Calculated properties

chd adsorbed on Ru(0001) precovered with 1.9 (Cp) per nm², 1.59 nm² cell, chd: 1,3-cyclohexadiene | optB88-vdW//rev-vdW-DF2 (remark: the same calculation in rev-vdW-DF2 missed its lab check on clean surfaces; the clean surface's cell may differ in width) | change in adsorption energy from the clean surface (positive if weaker) 0.37 eV
reaction Ni(Me-amd)2* → Ni(Me-amd)* + Me-amd* on Ni/Si-terminated NiSi(111) precovered with 7.8 Ni per nm², 1.54 nm² cell, Me-amd: N,N'-dimethylacetamidinate | r2SCAN+rVV10//rev-vdW-DF2 (remark: the same calculation in rev-vdW-DF2 missed its lab check on clean surfaces' barriers; the saddle has no imaginary mode on a rigid slab) | energy of the transition state relative to the gas-phase reactant -4.51 eV | energy of the transition state less that on the clean surface, both relative to the gas 0.58 eV
Sr-substituted Pbca Hf0.5Zr0.5O2 (antipolar orthorhombic), Sr/(all cations) = 3.12%, compensating O vacancy site fraction = 1.56%, clamped to the polar phase's (111) plane at -2% biaxial strain, in its own lowest orientation, one quasi-random Zr16Hf15SrO63 cell | r2SCAN (remark: not checked against measurements) | shortest edge of the pseudocubic cell 5.005 Å | middle edge of the pseudocubic cell 5.076 Å | longest edge of the pseudocubic cell 5.227 Å
otherwise H-covered Si(110), band of the Si-H stretch of SiH bonded to three Si (2 modes per cell) at the reacting site after the step Br* + H* → HBr(g) (at two bonded surface atoms (Ge-Br and Ge-H)), 1.3 nm² cell | PBEsol (remark: not checked against measurements; the product may have lower forms; rough, from few k-points) | infrared intensity (per cell, summed over both in-plane directions) 150 km/mol
inverse spinel SnZn2O4 (P4_122), Er replacing Sn | r2SCAN | unpaired electrons outside 4f shells (charge +1) 0.0 | unpaired electrons outside 4f shells (charge 0) 1 | unpaired electrons outside 4f shells (charge -1) 0.0
amorphous Al2O3 film on a monolayer of MoS2, Mo atom (bonded to 5 S at 2.36 to 2.38 Å; 2.4 Å from the defect's centre; 3.0 Å into the monolayer MoS2 from the other interface) at an S vacancy (charge 0; 1.6 Å into the monolayer MoS2 from the interface) in a stack | HSE06 on HSE06+D3(BJ) geometries (remark: one small model of the interface) | intrinsic-atomic-orbital (IAO) charge of Mo (ground state) 0.38 e
aqueous reaction of water with the SiGe model cluster Ge(SiH3)(OH)2-SiH3 that breaks the Ge–Si bond, 6 further explicit waters, in pure water, direct path with no adduct | ωB97M-V/SMD//B3LYP-D4 (remark: this method missed its lab check; in ωB97M-V/SMD it lies below a neighboring minimum, so is no barrier from that side) | Gibbs energy of the second transition state relative to the separated reactants (2 H transfers, 25 °C) 141.6 kJ/mol
MoCl4 + PH3 → Mo(PH2)Cl3 + HCl protolysis transition state in the gas phase, triplet path | ωB97X-D3(BJ) | magnitude of the imaginary frequency 1008 cm-1 | total Hirshfeld charge on the first reactant's atoms -0.17 e | net spin population on the first reactant's atoms 1.96
clean β-Si3N4(10-10) surface, C atom (in CH3Al; bonded to 3 H and Al) of reacted AlMe3 (split into CH3Al (on N) and 2 × CH3 (on Si)), coverage 0.76 per nm² | r2SCAN ΔSCF on r2SCAN+rVV10 geometries (remark: its lab check passed, but had no case like this; other products may be lower) | core-level C 1s binding energy (from the vacuum level of the adsorbate-free surface, calibrated to one measured line) 289.77 eV
As on Ga's site near the interface of HfO2 on GaAs(110), 7.1 Å into the GaAs from interface 2, the lower (110) face of GaAs against HfO2, at a site bonded to 4 As | r2SCAN (remark: one site in one model; the same calculation in HSE06 missed its lab check) | transition level above valence band of GaAs (+2/+1) 0.11 eV | transition level above valence band of GaAs (+1/0) 0.50 eV
gaseous ZrOCl, name: chlorooxozirconium | G0W0@ωB97X-D3(BJ)//ωB97X-D3(BJ) (remark: not checked against measurements) | binding energy of occupied level 7 (counted from the highest, with levels of like energy grouped) 12.6 eV | binding energy of occupied level 8 (counted from the highest, with levels of like energy grouped) 23.9 eV | binding energy of occupied level 9 (counted from the highest, with levels of like energy grouped) 26.1 eV | binding energy of occupied level 10 (counted from the highest, with levels of like energy grouped) 37.4 eV | binding energy of occupied level 11 (counted from the highest, with levels of like energy grouped) 38.2 eV
transition state of the gas-phase protolysis MoCp2Cl2 + HI → MoCp2ClI + HCl, singlet path | ωB97X-D3(BJ) (remark: spin-contaminated) | magnitude of the imaginary frequency 35 cm-1 | total Hirshfeld charge on the first reactant's atoms 0.49 e | magnitude of the net spin population on the first reactant's atoms 0.01